Computed values

| Crystal | Space group | Case | Method | Result |
|---|---|---|---|---|
| quartz (O2Si) | P3221 | C_O, charge -1, C1 symmetry, atom: the defect's C, with 2 Si as neighbours | RPBE at r2SCAN's lattice | largest wavenumber from the one-atom partial Hessian (rest of the lattice frozen) 995 cm^-1 |
| monoclinic HfO2 | P21/c | Ca on Hf's site next to interstitial H, charge -1, C1 symmetry, atom: the defect's H, with 1 O, 1 Ca and 1 Hf as neighbours | DFT (r2SCAN) | largest wavenumber from the one-atom partial Hessian (rest of the lattice frozen) 3070 cm^-1; single-atom vibrational frequency along the axis of intermediate stiffness with all other atoms frozen 1241 cm^-1; ν̃_E (softest axis, all other atoms fixed) 759 cm^-1 |
| 4H-CSi | - | F_C-N_C pair, 4H polytype, charge 0, C1 symmetry, atom: the defect's N, with 3 Si as neighbours | HSE06 at r2SCAN's lattice | largest wavenumber from the one-atom partial Hessian (rest of the lattice frozen) 821 cm^-1 |
| diamond cubic Si | Fd-3m | C on Si's site next to interstitial N, charge +1, Cs symmetry, atom: the defect's N, with 3 Si as neighbours | DFT (r2SCAN) | largest wavenumber from the one-atom partial Hessian (rest of the lattice frozen) 770 cm^-1; single-atom vibrational frequency along the axis of intermediate stiffness with all other atoms frozen 678 cm^-1; ν̃_E (softest axis, all other atoms fixed) 287 cm^-1 |
| beta-Si3N4 | P63/m | interstitial Si, charge +1, S6 symmetry, atom: the defect's Si, with 6 N and 6 Si as neighbours | DFT (r2SCAN) | largest wavenumber from the one-atom partial Hessian (rest of the lattice frozen) 209 cm^-1; single-atom vibrational frequency along the axis of intermediate stiffness with all other atoms frozen 208 cm^-1; ν̃_E (softest axis, all other atoms fixed) 110 cm^-1 |